DFT results

r2SCAN predicts that ReB2-type RuB₂ has a zz component of the Ru electric-field-gradient tensor in its principal axis system of -4.53 ×10²¹ V/m², a ruthenium electric field gradient (EFG) asymmetry parameter of 0.00, a size of the Ru NMR quadrupolar coupling CQ of 50.4 MHz, a highest-frequency Ru NQR line of 15.1 MHz, a zz component of the B electric-field-gradient tensor in its principal axis system of -0.51 ×10²¹ V/m² and a boron electric field gradient (EFG) asymmetry parameter of 0.00.
r2SCAN predicts that Ta₂AgAl₃ [P6₃/mmc, No. 194] has a zz component of the Al electric-field-gradient tensor in its principal axis system of -0.27 ×10²¹ V/m², an aluminum electric field gradient (EFG) asymmetry parameter of 0.81, a size of the Al NMR quadrupolar coupling CQ of 0.968 MHz and a highest-frequency Al NQR line of 0.264 MHz.
r2SCAN gives NaSrRhH₆ [F4̄3m, No. 216] a zz component of the Na electric-field-gradient tensor in its principal axis system of 0.00 ×10²¹ V/m², a zz component of the Sr electric-field-gradient tensor in its principal axis system of 0.00 ×10²¹ V/m², a zz component of the Rh electric-field-gradient tensor in its principal axis system of 0.00 ×10²¹ V/m², a zz component of the H electric-field-gradient tensor in its principal axis system of 0.99 ×10²¹ V/m², a hydrogen electric field gradient (EFG) asymmetry parameter of 0.21 and a size of the H NMR quadrupolar coupling CQ of 0.069 MHz.
r2SCAN predicts that BaPdInSn2 [I4mm] has a zz component of the Ba electric-field-gradient tensor in its principal axis system of 2.20 ×10²¹ V/m², a barium electric field gradient (EFG) asymmetry parameter of 0.00, a size of the Ba NMR quadrupolar coupling CQ of 12.5 MHz, a highest-frequency Ba NQR line of 6.27 MHz, a zz component of the Pd electric-field-gradient tensor in its principal axis system of -1.04 ×10²¹ V/m² and a palladium electric field gradient (EFG) asymmetry parameter of 0.00.